Simulation summary

[PBEsol+D3(BJ)+SOC] BaMgPH (P63mc), -2% biaxial strain in the (0001) plane: V/N = 21.0 Å^3/atom
[r2SCAN] intermetallic La3Ga2 (I4/mmm), biaxially strained by -3% in the (001) plane (remark: without LO-TO splitting): top zone-centre optical mode = 133 1/cm